Relaxed structures from a DFT study of CH3N(CH2)CH3 adsorbed on Al/Cu-terminated η2-CuAl(001) (axes b < c < a)

They can include metastable forms and reference structures, such as a clean host or a free molecule. Learned potentials proposed many of the starting structures, and made any amorphous part.

A slab (Al60C3Cu55H8N), relaxed in rev-vdW-DF2 with the first 80 atoms held:
127
Lattice="11.861 0 0 -5.7262 10.3872 0 0 0 27.5" pbc="T T F"
Al 3.222 1.439 6
Cu 5.719 1.651 6.026
Al -0.295 3.516 6
Cu 2.202 3.728 6.026
Al 8.048 5.594 6
Cu -1.315 5.806 6.026
Al 4.531 7.671 6
Cu 7.028 7.883 6.026
Al 1.013 9.749 6
Cu 3.511 9.961 6.026
Al 8.217 1.863 6.053
Al 4.699 3.94 6.053
Al 1.182 6.018 6.053
Al -2.335 8.095 6.053
Al 6.008 10.173 6.053
Cu 1.074 1.818 7.314
Cu 9.417 3.895 7.314
Cu 5.9 5.973 7.314
Cu 2.382 8.05 7.314
Cu -1.135 10.128 7.314
Cu 10.333 1.429 7.399
Cu 6.815 3.507 7.399
Cu 3.298 5.584 7.399
Cu -0.219 7.662 7.399
Cu -3.737 9.739 7.399
Al 5.745 1.694 8.638
Al 2.228 3.772 8.638
Al -1.29 5.849 8.638
Al 7.054 7.926 8.638
Al 3.536 10.004 8.638
Al 2.954 0.985 8.86
Al -0.563 3.063 8.86
Al 7.78 5.14 8.86
Al 4.263 7.217 8.86
Al 0.745 9.295 8.86
Al 0.163 0.276 9.083
Al 8.507 2.353 9.083
Al 4.989 4.431 9.083
Al 1.472 6.508 9.083
Al -2.046 8.586 9.083
Cu 7.436 0.541 10.321
Cu 3.919 2.618 10.321
Cu 0.401 4.696 10.321
Cu -3.116 6.773 10.321
Cu 5.227 8.851 10.321
Cu 4.834 0.152 10.406
Cu 1.317 2.229 10.406
Cu -2.201 4.307 10.406
Cu 6.143 6.384 10.406
Cu 2.625 8.462 10.406
Al 9.552 0.107 11.668
Cu 0.189 0.319 11.694
Al 2.686 0.531 11.72
Al 6.035 2.185 11.668
Cu 8.532 2.397 11.694
Al -0.832 2.608 11.72
Al 2.517 4.262 11.668
Cu 5.015 4.474 11.694
Al 7.512 4.686 11.72
Al -1 6.34 11.668
Cu 1.497 6.551 11.694
Al 3.995 6.763 11.72
Al -4.518 8.417 11.668
Cu -2.02 8.629 11.694
Al 0.477 8.841 11.72
Cu 7.404 0.486 12.982
Cu 3.886 2.564 12.982
Cu 0.369 4.641 12.982
Cu -3.148 6.718 12.982
Cu 5.195 8.796 12.982
Cu 4.802 0.097 13.067
Cu 1.284 2.175 13.067
Cu -2.233 4.252 13.067
Cu 6.111 6.33 13.067
Cu 2.593 8.407 13.067
Al 0.214 0.362 14.305
Al 8.557 2.44 14.305
Al 5.04 4.517 14.305
Al 1.523 6.595 14.305
Al -1.995 8.672 14.305
Al 5.787 1.758 14.528
Al 2.27 3.838 14.528
Al -1.244 5.913 14.539
Al 7.117 8.02 14.498
Al 3.532 10.03 14.597
Al -0.531 3.112 14.722
Al 4.316 7.229 14.725
Al 2.976 1.03 14.771
Al 7.806 5.192 14.756
Al 0.738 9.359 14.753
Cu 10.283 1.294 16.005
Cu 6.722 3.367 16.064
Cu 3.207 5.443 16.068
Cu -0.281 7.526 16.081
Cu 5.456 9.27 16.089
Cu -3.863 9.616 16.119
Cu 7.725 0.97 16.196
Cu 4.156 3.032 16.181
Cu 0.673 5.142 16.19
Cu -2.846 7.212 16.171
Al 8.94 3.073 17.063
Al 5.393 5.129 17.126
Al 1.943 7.289 17.128
Al -1.613 9.306 17.105
Cu -0.486 3.208 17.206
Cu 4.358 7.374 17.213
Al 6.802 7.514 17.199
Cu 2.99 1.106 17.297
Al 5.513 1.299 17.305
Al 1.939 3.29 17.255
Cu 7.87 5.289 17.259
Al -1.512 5.462 17.309
Cu 0.887 9.471 17.265
Al 0.406 0.828 17.472
Al 3.459 9.743 17.608
C 9.96 0.199 19.318
N 11.463 0.399 19.385
H 9.503 1.2 19.369
H 6.016 8.689 19.439
H -0.502 2.47 19.842
H -4.407 9.652 19.926
C 6.358 9.579 19.984
H 3.933 10.053 20.24
C -0.082 1.55 20.275
H 1.009 1.664 20.359
H 6.047 9.484 21.039
H -0.52 1.377 21.273

A slab (Al60C3Cu55H8N), relaxed in rev-vdW-DF2 with the first 80 atoms held:
127
Lattice="11.861 0 0 -5.7262 10.3872 0 0 0 27.5" pbc="T T F"
Al 3.222 1.439 6
Cu 5.719 1.651 6.026
Al -0.295 3.516 6
Cu 2.202 3.728 6.026
Al 8.048 5.594 6
Cu -1.315 5.806 6.026
Al 4.531 7.671 6
Cu 7.028 7.883 6.026
Al 1.013 9.749 6
Cu 3.511 9.961 6.026
Al 8.217 1.863 6.053
Al 4.699 3.94 6.053
Al 1.182 6.018 6.053
Al -2.335 8.095 6.053
Al 6.008 10.173 6.053
Cu 1.074 1.818 7.314
Cu 9.417 3.895 7.314
Cu 5.9 5.973 7.314
Cu 2.382 8.05 7.314
Cu -1.135 10.128 7.314
Cu 10.333 1.429 7.399
Cu 6.815 3.507 7.399
Cu 3.298 5.584 7.399
Cu -0.219 7.662 7.399
Cu -3.737 9.739 7.399
Al 5.745 1.694 8.638
Al 2.228 3.772 8.638
Al -1.29 5.849 8.638
Al 7.054 7.926 8.638
Al 3.536 10.004 8.638
Al 2.954 0.985 8.86
Al -0.563 3.063 8.86
Al 7.78 5.14 8.86
Al 4.263 7.217 8.86
Al 0.745 9.295 8.86
Al 0.163 0.276 9.083
Al 8.507 2.353 9.083
Al 4.989 4.431 9.083
Al 1.472 6.508 9.083
Al -2.046 8.586 9.083
Cu 7.436 0.541 10.321
Cu 3.919 2.618 10.321
Cu 0.401 4.696 10.321
Cu -3.116 6.773 10.321
Cu 5.227 8.851 10.321
Cu 4.834 0.152 10.406
Cu 1.317 2.229 10.406
Cu -2.201 4.307 10.406
Cu 6.143 6.384 10.406
Cu 2.625 8.462 10.406
Al 9.552 0.107 11.668
Cu 0.189 0.319 11.694
Al 2.686 0.531 11.72
Al 6.035 2.185 11.668
Cu 8.532 2.397 11.694
Al -0.832 2.608 11.72
Al 2.517 4.262 11.668
Cu 5.015 4.474 11.694
Al 7.512 4.686 11.72
Al -1 6.34 11.668
Cu 1.497 6.551 11.694
Al 3.995 6.763 11.72
Al -4.518 8.417 11.668
Cu -2.02 8.629 11.694
Al 0.477 8.841 11.72
Cu 7.404 0.486 12.982
Cu 3.886 2.564 12.982
Cu 0.369 4.641 12.982
Cu -3.148 6.718 12.982
Cu 5.195 8.796 12.982
Cu 4.802 0.097 13.067
Cu 1.284 2.175 13.067
Cu -2.233 4.252 13.067
Cu 6.111 6.33 13.067
Cu 2.593 8.407 13.067
Al 0.214 0.362 14.305
Al 8.557 2.44 14.305
Al 5.04 4.517 14.305
Al 1.523 6.595 14.305
Al -1.995 8.672 14.305
Al 5.79 1.768 14.526
Al 2.268 3.838 14.541
Al -1.242 5.91 14.524
Al 7.123 8.01 14.493
Al 3.556 10.07 14.545
Al 0.753 9.357 14.736
Al 2.989 1.038 14.761
Al -0.537 3.114 14.765
Al 7.803 5.207 14.76
Al 4.341 7.277 14.862
Cu 10.255 1.276 16.099
Cu 6.743 3.374 16.062
Cu 3.233 5.445 16.074
Cu -0.304 7.523 16.052
Cu 5.466 9.278 16.139
Cu -3.806 9.595 16.077
Cu 7.72 0.989 16.197
Cu 4.191 3.049 16.182
Cu 0.679 5.146 16.198
Cu -2.842 7.204 16.161
Al 1.942 7.29 17.02
Al 0.626 1.029 17.051
Al 8.942 3.082 17.116
Al 5.415 5.138 17.14
Al -1.596 9.305 17.117
Al 6.836 7.536 17.236
Cu 0.873 9.451 17.227
Cu 3.071 1.141 17.274
Al 5.545 1.301 17.309
Cu -0.457 3.23 17.27
Al 2.025 3.403 17.335
Cu 7.878 5.301 17.269
Al -1.508 5.469 17.308
Cu 4.374 7.366 17.474
Al 3.358 9.68 17.465
H 5.866 9.784 19.247
C 3.969 7.984 19.395
N 3.785 9.492 19.447
H 10.68 0.844 19.787
H 3.045 7.524 19.77
C 5.041 10.139 19.881
H 1.75 9.449 20.02
H 4.788 7.707 20.077
H 8.311 0.608 20.335
C 2.692 9.9 20.359
H 5.257 9.869 20.929
H 2.917 9.567 21.387
